Simulation summary

## Pd2AuCu (space group P4/mmm)
PBEsol results
room-temperature resistivity: 3.0 micro-ohm cm

## HfHgCu4 (space group F-43m, No. 216)
HSE06 results
remark: without LO-TO splitting
top zone-centre optical mode: 311 cm-1

## InBPAs (space group Pmm2, No. 25)
PBEsol results
remark: without LO-TO splitting
top zone-centre optical mode: 602 cm-1

## Fr2Mn2BrCl5 (space group Amm2)
PBEsol results
remark: not the ground state; without LO-TO splitting
top zone-centre optical mode: 269 cm-1

## Sc2Fe2Al (space group Immm, No. 71)
r2SCAN results
near-Fermi-level density of states (DOS, window half-width ≈ 0.2 eV): 0.833 states/eV per atom
degree of spin polarisation around E_F: -25.31 %
largest atomic spin magnetic moment: 2.169 μ_B

## hexagonal MnCoGe (space group P63/mmc), -1.5% uniaxial strain along [11-20]
r2SCAN results
net magnetic moment μ: 1.44 Bohr magnetons per atom
measured: unstrained MnCoGe (Ni2In type, P63/mmc): saturation moment per atom 0.9 μB

## InGa4AlSb6 (space group P3m1), -4.5% uniaxial strain along [11-20]
PBEsol results
lowest zone-center optical phonon frequency (negative if imaginary): 24.90 cm-1

## BaSe (space group R3m)
HSE06 results
theoretical band gap E_g: 2.91 eV
measured: BaSe (phase not stated): band gap 3.42 eV (2 K, indirect, X-Γ)

## Sr2CdMoO6 (space group I4/m, No. 87)
r2SCAN+D3(BJ) results
static ε_r: 33.2

## SiGe3S4Se4 (space group P1, No. 1)
r2SCAN+D3(BJ) results
mean Ge–neighbor distance (4 nearest neighbors): 2.296 Å

## CdZn2Se3 (space group Imm2, No. 44)
mBJ results
theoretical minimum direct band gap: 2.359 eV

## Mg2CdHgS2Se2 (space group Pmm2), +3% biaxial strain in the (010) plane, other dimensions held
DD-r2SCANH+SOC results
theoretical band gap E_g: 2.38 eV

## Na3VS3Se (space group R3m, No. 160), fixed Ag3VS3Se cell
vdW-DF3-opt1 results
theoretical band gap E_g: 1.55 eV

## L12 CrPt3 (space group Pm-3m, No. 221)
HSE06 results
ΔH_f: -0.35 eV per atom

## Ru2NiPdP2 (space group P-4m2)
PBEsol+DMFT results
theoretical band gap E_g: 0.00 eV

## MgHg2Zn3Te6 (space group P3m1, No. 156)
optPBE-vdW results
ΔH_f: -0.38 eV per atom

## zinc diphosphide (space group Pna2_1, No. 33)
AM05 results
ΔH_f: -0.25 eV per atom
measured: ZnP2 (phase not stated): formation enthalpy -24.3 kcal/mol (298 K)

## KH3N3C3O3Cl (space group R3m, No. 160)
MACE-MPA-0 (machine-learned potential) results
elastic modulus C11: 24.07 GPa
elastic modulus C12: 25.50 GPa
elastic modulus C13: 14.60 GPa
elastic modulus C33: 28.63 GPa
elastic modulus C44: 2.02 GPa

## CaTlSbBr2F4 (space group C2, No. 5)
r2SCAN results
average nearest-neighbor distance at the 2-coordinate F site: 2.222 Å

## BaCa2I4Br2 (space group C2, No. 5)
r2SCAN+D4 results
remark: doubtful: it includes the strain energy of another functional's geometry
BaCa2Br6–BaCa2I6 mixing energy (P-31m endmembers as reference): 1.705 meV per atom

## Mg2Cd2Se2TeS (space group P1, No. 1)
HISS results
theoretical minimum direct band gap: 2.834 eV

## Na2GeN2 (space group I4/mmm, No. 139), -0.75% (100) biaxial strain
HSEsol results
theoretical band gap E_g: 1.41 eV

## NaLiSrSiO4 (space group I-4), -3% biaxial strain in the (001) plane
r2SCAN+D4 results
remark: without LO-TO splitting
top zone-centre optical mode: 899 cm-1

## Hg4ZnSe2Te3 (space group R3m, No. 160), -2% (11-20) biaxial strain
PBEsol results
strain energy per atom: 5.193 meV per atom
average in-plane normal stress (+ tensile, − compressive): -1.391 GPa